Task: estimate the PBEsol result for BaCdF2Cl2 (space group R-3m) (on the lattice of BaHgF2Cl2).
Answer: computed smallest direct gap 2.956 eV